| Compound | Case | Functional | Remark | Result |
|---|---|---|---|---|
| the gas-phase abstraction TaI5 + GeH3 → TaI4 + GeH3I | - | ωB97X-D3(BJ) | - | molar reaction entropy ΔrS at T = 298 K and p = 1 bar 12.0 J/(mol K); zero-point vibrational energy contribution to the heat of reaction 7.9 kJ/mol |
| protonolysis reaction BH2CH3(g) + H2(g) → BH3(g) + CH4(g) | - | ωB97X-D3(BJ) | - | molar reaction entropy ΔrS at T = 298 K and p = 1 bar -3.4 J/(mol K); zero-point vibrational energy contribution to the heat of reaction 13.3 kJ/mol |
| gas-phase ligand exchange between MoF5 and SiH2Cl2 to form MoHF4 and SiHCl2F | - | ωB97X-D3(BJ) | - | molar reaction entropy ΔrS at T = 298 K and p = 1 bar 1.2 J/(mol K); zero-point vibrational energy contribution to the heat of reaction 0.8 kJ/mol |
| protonolysis reaction Mo(NH2)Cl4(g) + NH3(g) → Mo(NH2)2Cl3(g) + HCl(g) | - | ωB97X-D3(BJ) | - | molar reaction entropy ΔrS at T = 298 K and p = 1 bar -10.7 J/(mol K); zero-point vibrational energy contribution to the heat of reaction -5.9 kJ/mol |
| vapor-phase oxidative addition (OA) step PtCl2(CO)2 + Cl2 → PtCl4(CO)2 | - | ωB97X-D3(BJ) | the path may end in a higher isomer of the product | molar reaction entropy ΔrS at T = 298 K and p = 1 bar -165.5 J/(mol K); zero-point vibrational energy contribution to the heat of reaction 4.1 kJ/mol |
| gas-phase ligand-exchange reaction Rh(hfac)(CO)2 + AlCl3 → RhCl(CO)2 + Al(hfac)Cl2 | hfac: hexafluoroacetylacetonate | ωB97X-D3(BJ) | - | molar reaction entropy ΔrS at T = 298 K and p = 1 bar 21.1 J/(mol K); zero-point vibrational energy contribution to the heat of reaction -0.2 kJ/mol |
| the gas-phase addition W((CH3)3CN)2(N(CH3)2)2 + HCl → W((CH3)3CNH)((CH3)3CN)(N(CH3)2)2Cl | - | ωB97X-D3(BJ) | - | molar reaction entropy ΔrS at T = 298 K and p = 1 bar -169.4 J/(mol K); zero-point vibrational energy contribution to the heat of reaction 21.7 kJ/mol |
| the gas-phase ligand exchange MoO2(acac)2 + BCl3 → MoO2(acac)Cl + BCl2OC(CH3)(CHC(CH3)(O)) | acac: acetylacetonate | ωB97X-D3(BJ) | - | molar reaction entropy ΔrS at T = 298 K and p = 1 bar 16.4 J/(mol K); zero-point vibrational energy contribution to the heat of reaction 4.1 kJ/mol |
| gas-phase ligand exchange Pt(CH3)2(cod) + Al(CH3)2Cl → Pt(CH3)(cod)Cl + Al(CH3)3 | cod: 1,5-cyclooctadiene | ωB97X-D3(BJ) | - | molar reaction entropy ΔrS at T = 298 K and p = 1 bar 3.6 J/(mol K); zero-point vibrational energy contribution to the heat of reaction -3.1 kJ/mol |
| protonolysis reaction Sn(CH3O)3(CH3)(g) + CH3OH(g) → Sn(CH3O)4(g) + CH4(g) | - | ωB97X-D3(BJ) | - | molar reaction entropy ΔrS at T = 298 K and p = 1 bar -18.1 J/(mol K); zero-point vibrational energy contribution to the heat of reaction -3.9 kJ/mol |
| gas-phase ligand exchange Cu(dmap)2 + Al(CH3)2Cl → Cu(dmap)Cl + Al(dmap)(CH3)2 | dmap: 1-dimethylamino-2-propoxide | ωB97X-D3(BJ) | - | molar reaction entropy ΔrS at T = 298 K and p = 1 bar 6.8 J/(mol K); zero-point vibrational energy contribution to the heat of reaction 4.1 kJ/mol |
| the gas-phase protolysis Mo(OH)2Cl3 + H2O → Mo(OH)3Cl2 + HCl | - | ωB97X-D3(BJ) | - | molar reaction entropy ΔrS at T = 298 K and p = 1 bar -8.2 J/(mol K); zero-point vibrational energy contribution to the heat of reaction -5.2 kJ/mol |
| the gas-phase protolysis TiFI3 + HF → TiF2I2 + HI | - | ωB97X-D3(BJ) | - | molar reaction entropy ΔrS at T = 298 K and p = 1 bar 11.7 J/(mol K); zero-point vibrational energy contribution to the heat of reaction -6.0 kJ/mol |
| the gas-phase abstraction Ni(Me-amd)2 + CH3 → Ni(CH3NC(CH3)NCH2)(Me-amd) + CH4 | Me-amd: N,N'-dimethylacetamidinate | ωB97X-D3(BJ) | spin-contaminated | molar reaction entropy ΔrS at T = 298 K and p = 1 bar 5.6 J/(mol K); zero-point vibrational energy contribution to the heat of reaction 5.6 kJ/mol |
| the gas-phase protolysis MoF6 + CH3OH → Mo(CH3O)F5 + HF | - | ωB97X-D3(BJ) | - | molar reaction entropy ΔrS at T = 298 K and p = 1 bar 2.4 J/(mol K) |
| the gas-phase ligand exchange Ti(CH3)I3 + Al(CH3)3 → Ti(CH3)2I2 + Al(CH3)2I | - | ωB97X-D3(BJ) | - | molar reaction entropy ΔrS at T = 298 K and p = 1 bar 20.6 J/(mol K); zero-point vibrational energy contribution to the heat of reaction -1.5 kJ/mol |
| homogeneous gas-phase silylation step BBr3 + SiH4 → BBr2SiH3 + HBr | - | ωB97X-D3(BJ) | - | molar reaction entropy ΔrS at T = 298 K and p = 1 bar 23.9 J/(mol K) |
| the gas-phase silylation SnCl4 + Si2Cl6 → Sn(SiCl3)Cl3 + SiCl4 | - | ωB97X-D3(BJ) | - | molar reaction entropy ΔrS at T = 298 K and p = 1 bar 5.9 J/(mol K); zero-point vibrational energy contribution to the heat of reaction 0.3 kJ/mol |
| the gas-phase reaction CH3CH2SH + SiCl(OSiH3)3 → HCl + Si(OSiH3)3(SCH2CH3) | second reactant: a molecular model of a chloride; surface modeled: silica | ωB97X-D3(BJ) | - | molar reaction entropy ΔrS at T = 298 K and p = 1 bar -45.8 J/(mol K) |
| gas-phase ligand exchange between SiBr4 and SiCl4 to form SiBr3Cl and SiBrCl3 | - | ωB97X-D3(BJ) | - | molar reaction entropy ΔrS at T = 298 K and p = 1 bar 24.5 J/(mol K); zero-point vibrational energy contribution to the heat of reaction 0.0 kJ/mol |
| protonolysis reaction Hf(OH)3I(g) + H2O(g) → Hf(OH)4(g) + HI(g) | - | ωB97X-D3(BJ) | - | molar reaction entropy ΔrS at T = 298 K and p = 1 bar 11.6 J/(mol K); zero-point vibrational energy contribution to the heat of reaction -14.6 kJ/mol |
| gas-phase ligand exchange between TiHBr3 and SiH4 to form TiH2Br2 and SiH3Br | - | ωB97X-D3(BJ) | - | molar reaction entropy ΔrS at T = 298 K and p = 1 bar 23.3 J/(mol K); zero-point vibrational energy contribution to the heat of reaction -2.3 kJ/mol |
| gas-phase reaction of Ru(CH2CHCH2)2(cod) with Si2H6 giving Ru(CH2CHCH2)(SiH3)(cod) and SiH3CH2CHCH2 | cod: 1,5-cyclooctadiene | ωB97X-D3(BJ) | - | molar reaction entropy ΔrS at T = 298 K and p = 1 bar 58.6 J/(mol K); zero-point vibrational energy contribution to the heat of reaction -6.6 kJ/mol |
| protonolysis reaction Ti(CH3)Cl3(g) + H2O2(g) → Ti(OOH)Cl3(g) + CH4(g) | - | ωB97X-D3(BJ) | - | molar reaction entropy ΔrS at T = 298 K and p = 1 bar -25.8 J/(mol K); zero-point vibrational energy contribution to the heat of reaction 3.6 kJ/mol |
| vapor-phase protolysis NiCl2 + (CH3)2NNH2 -> Ni(CH3N(CH3)NH)Cl + HCl | - | ωB97X-D3(BJ) | a ground state's spin is unsure | molar reaction entropy ΔrS at T = 298 K and p = 1 bar -2.3 J/(mol K); zero-point vibrational energy contribution to the heat of reaction -14.9 kJ/mol |
| the gas-phase protolysis GeCl4 + CH3CH(CH3)OH → GeCl3OCH(CH3)2 + HCl | - | ωB97X-D3(BJ) | - | molar reaction entropy ΔrS at T = 298 K and p = 1 bar -17.6 J/(mol K); zero-point vibrational energy contribution to the heat of reaction -10.4 kJ/mol |
| the gas-phase ligand exchange RhCl3 + SiH2Cl2 → RhHCl2 + SiHCl3 | - | ωB97X-D3(BJ) | a ground state's spin is unsure | molar reaction entropy ΔrS at T = 298 K and p = 1 bar 11.9 J/(mol K); zero-point vibrational energy contribution to the heat of reaction -3.4 kJ/mol |
| the gas-phase ligand exchange Rh(EtCp)(CO)2 + Al(CH3)3 → Rh(CH3)(CO)2 + Al(EtCp)(CH3)2 | - | ωB97X-D3(BJ) | - | molar reaction entropy ΔrS at T = 298 K and p = 1 bar 17.8 J/(mol K); zero-point vibrational energy contribution to the heat of reaction -0.3 kJ/mol |
| gas-phase ligand substitution of Ga(C2H5)3 with SiH3N(CH3)2, giving Ga(N(CH3)2)(C2H5)2 and releasing SiH3CH2CH3 | - | ωB97X-D3(BJ) | - | molar reaction entropy ΔrS at T = 298 K and p = 1 bar -2.8 J/(mol K); zero-point vibrational energy contribution to the heat of reaction 2.8 kJ/mol |
| gas-phase ligand exchange between TiH(CH3)Cl2 and SiH4 to form TiH2(CH3)Cl and SiH3Cl | - | ωB97X-D3(BJ) | - | molar reaction entropy ΔrS at T = 298 K and p = 1 bar 18.3 J/(mol K); zero-point vibrational energy contribution to the heat of reaction -2.9 kJ/mol |
| gas-phase ligand exchange between Ti(CH3)Br3 and Al(CH3)3 to form Ti(CH3)2Br2 and Al(CH3)2Br | - | ωB97X-D3(BJ) | - | molar reaction entropy ΔrS at T = 298 K and p = 1 bar 17.3 J/(mol K); zero-point vibrational energy contribution to the heat of reaction -1.4 kJ/mol |